DFT results

Q: What does PET-OMat-S (machine-learned potential) give for Sb_In^0 (site 1 of 3) in AlIn3Sb4 (space group #156) (32-atom cell, from the pure elements)?
A: The formation energy is 1.14 eV.

Q: What does r²SCAN give for a neutral Cu interstitial in SrSnP2O8 (space group P-3) (36-atom cell, from the pure elements)?
A: The formation energy is 3.59 eV.

Task: estimate the AM05 result for V_Bi^0 (site 2 of 3) in Ba5Bi3O (space group #69) (36-atom cell, from the pure elements) (remark: doubtful: it includes the strain energy of another functional's geometry).
Answer: formation energy 1.72 eV

Q: What does AM05 give for V_Ag^0 in AgScSe2 (space group #113) (32-atom cell, from the pure elements) (remark: doubtful: it includes the strain energy of another functional's geometry)?
A: The formation energy is 0.53 eV.

Q: What does r²SCAN give for a neutral N interstitial in Y3SeS2 (space group P-3m1) (24-atom cell, from the pure elements)?
A: The formation energy is -0.93 eV.

Q: What does HSE give for V_P^0 (9-fold site) in CoNbP (space group #157) (27-atom cell, from the pure elements) (remark: doubtful: it includes the strain energy of another functional's geometry)?
A: The formation energy is 2.83 eV.

Q: What does OFR2 give for V_Si^0 in CuSiSr2 (space group #160) (28-atom cell, from the pure elements) (remark: doubtful: it includes the strain energy of another functional's geometry)?
A: The formation energy is 1.92 eV.

Q: What does r²SCAN give for O_i^0 in barium cobaltite (space group #166) (30-atom cell, from the pure elements)?
A: The formation energy is 1.20 eV.

Q: What does PET-MAD-S 1.6 (machine-learned potential) give for V_Sb^0 in Au2InSb (space group #6) (32-atom cell, from the pure elements) (remark: doubtful: it relaxed to a cell whose proportions differ from the given one's by over 8%)?
A: The formation energy is 0.56 eV.

Task: estimate the r2SCAN+D3(BJ) result for In_i^0 in HfInMg2 (space group #123) (32-atom cell, from the pure elements) (remark: doubtful: it includes the strain energy of another functional's geometry).
Answer: formation energy 1.91 eV

Task: estimate the HSE result for Vac_C^0 in CN3VW3 (space group #156) (32-atom cell, from the pure elements) (remark: doubtful: it includes the strain energy of another functional's geometry).
Answer: formation energy 2.06 eV

Task: estimate the PET-OMat-S (machine-learned potential) result for V_Sn^0 in Pt3S4Se4Sn (space group #156) (48-atom cell, from the pure elements) (remark: doubtful: it includes the strain energy of another functional's geometry).
Answer: formation energy 4.58 eV